Calculated properties

r2SCAN-L gives Cu2CdSnS3Se (No. 8) (Cm atomic arrangement with 50% mixed pairs) (remark: doubtful: it includes the strain energy of another functional's geometry) an energy relative to the Cm order with 67% unlike pairs of 73.69 meV/atom.